Simulation summary

compound & space group & case & theory & remark & result \\
\hline
sinoite (Si$_2$N$_2$O) & - & complex of a N vacancy and an Al-on-Si substitution (V$_{\mathrm{N}}$–Al$_{\mathrm{Si}}$), charge -1, spin 1/2, about C1 symmetry, nucleus: N with 3 Si at 1.70 to 1.74 Å, 1.74 Å from the atom with the most spin & r²SCAN on HSE06 geometries & in a test radical the isotropic part was over 25% off the all-electron value & isotropic ¹⁴N hyperfine coupling a 28.5 MHz; axial ¹⁴N hyperfine coupling b (A∥ = a + 2b) 2.27 MHz \\
wurtzite GaN & P63mc & Li on Ga's site, charge 0, spin 1, about Cs symmetry, nucleus: N with 3 Ga at 1.89 to 1.91 Å and 1 Li at 1.91 Å, 3.4 Å from the atom with the most spin, mean of 2 alike & hybrid DFT (HSE06) & - & isotropic ¹⁴N hyperfine coupling a 2.40 MHz; axial ¹⁴N hyperfine coupling b (A∥ = a + 2b) 1.30 MHz; quadrupole coupling eQVzz/h of ¹⁴N -1.80 MHz; field-gradient asymmetry η 0.08; net spin on the atom (in its Voronoi cell) 0.058 electrons; net s spin on the atom (in its PAW sphere) 0.002 electrons \\
beta-Si$_3$N$_4$ & - & Y-on-Si substitution (Y$_{\mathrm{Si}}$), charge -2, spin 1/2, about Cs symmetry, nucleus: N with 2 Si at 1.62 to 1.65 Å and 1 Y at 2.11 Å, 2.11 Å from the atom with the most spin, mean of 2 alike & hybrid DFT (HSE06) & this charge is never the stable one & isotropic ¹⁴N hyperfine coupling a 9.99 MHz; axial ¹⁴N hyperfine coupling b (A∥ = a + 2b) 1.09 MHz; net spin on the atom (in its Voronoi cell) 0.038 electrons; net s spin on the atom (in its PAW sphere) 0.003 electrons; net p spin on the atom (in its PAW sphere) 0.006 electrons \\
w-AlN & - & P-on-N substitution (P$_{\mathrm{N}}$), charge +3, spin 1/2, about C1 symmetry, nucleus: N with 4 Al at 1.83 to 1.91 Å, 3.19 Å from the atom with the most spin, mean of 2 alike & DD-PBE0 on HSE06 geometries & a lower, rearranged state exists & isotropic ¹⁴N hyperfine coupling a 8.24 MHz; axial ¹⁴N hyperfine coupling b (A∥ = a + 2b) 4.00 MHz; quadrupole coupling eQVzz/h of ¹⁴N 0.41 MHz; net spin on the atom (in its Voronoi cell) 0.075 electrons \\
InGaZnO$_4$ & P2/m, monoclinic & N interstitial (N$_{\mathrm{i}}$), Ga and Zn ordered in rows, charge +2, spin 1/2, about Cs symmetry, nucleus: N with 2 O at 1.33 to 1.36 Å and 1 In at 2.20 Å, part of the defect and with the most spin & PBEsol on HSE06 geometries & - & isotropic ¹⁴N hyperfine coupling a 27.4 MHz; axial ¹⁴N hyperfine coupling b (A∥ = a + 2b) 37.5 MHz; quadrupole coupling eQVzz/h of ¹⁴N 5.13 MHz; net spin on the atom (in its Voronoi cell) 0.612 electrons \\